Computed values

gallium(III) arsenide, substitutional O on the As site adjacent to substitutional S on the As site (O(As)–S(As)), charge +1, spin 1/2, about Cs symmetry, nucleus: As with 4 Ga at 2.45 to 2.47 Å, 10.12 Å from the atom with the most spin | HSE06 (remark: this charge is never the stable one; the isotropic part lacks core polarization; in a test radical the isotropic part was over 25% off the all-electron value) | isotropic hyperfine coupling to arsenic-75: 6.02 MHz | ⁷⁵As anisotropic HFCC (A∥ − A_iso)/2: 1.46 MHz